DFT results

BaAgBiS3 in No. 11, neutral barium on the bismuth site (Ba(Bi)), 24 atoms per supercell, pure elements as reference
functional: SevenNet-l3i5 (machine-learned potential)
defect formation energy: -2.83 eV

TaNbMoP3 in Amm2, neutral Ta-on-Mo antisite, 30-atom cell, from the pure elements
functional: PET-OMat-S (machine-learned potential)
defect formation energy: -0.48 eV

Ca2Rh4InGa3 in No. 115, neutral vacant gallium site (Vac(Ga)) (5-fold site), 30 atoms per supercell, pure elements as reference
functional: DFT-r2SCAN
defect formation energy: 2.67 eV

Hf2IrAl8 in P4/mmm, neutral O interstitial, 33-atom cell, from the pure elements
functional: N12
remark: doubtful: it includes the strain energy of another functional's geometry
defect formation energy: -2.97 eV

Sc3C in No. 166, neutral vacant scandium site (Vac(Sc)) (3-fold site), 36-atom supercell, Sc-rich conditions
functional: DFT-PBEsol
defect formation energy: 4.21 eV

LaCoNi in No. 187, neutral nitrogen interstitial (N(i)), 24 atoms per supercell, pure elements as reference
functional: DFT-HSE06
remark: doubtful: it includes the strain energy of another functional's geometry
defect formation energy: -5.72 eV

HfTa2Si2 in No. 127, neutral vacant hafnium site (Vac(Hf)), 30 atoms per supercell, pure elements as reference
functional: DFT-HSE06
remark: doubtful: it includes the strain energy of another functional's geometry
defect formation energy: 3.82 eV

Ag7Cu2 in C2/m, neutral Cu-on-Ag antisite (site 2 of 4), 36-atom cell, Cu-rich
functional: BEEF-vdW
remark: doubtful: it includes the strain energy of another functional's geometry
defect formation energy: 0.19 eV

Ca3Au2AgIn3 in No. 157, neutral gold on the indium site (Au(In)), 27 atoms per supercell, pure elements as reference
functional: DFT-PBEsol
defect formation energy: -0.08 eV

GdAl3C3 in No. 194, neutral carbon on the aluminum site (C(Al)) (3-fold site), 42 atoms per supercell, pure elements as reference
functional: PET-OMat-S (machine-learned potential)
defect formation energy: 4.36 eV

BaInAuGe2 in No. 107, neutral vacant gold site (Vac(Au)), 25 atoms per supercell, pure elements as reference
functional: DFT-r2SCAN
defect formation energy: 1.81 eV

ScNi8Au3 in R3m, neutral Sc-on-Au antisite (next to 3 Au, 12 Ni and 1 Sc), 36-atom cell, from the pure elements
functional: DFT-r2SCAN
remark: doubtful: it includes the strain energy of another functional's geometry
defect formation energy: -2.39 eV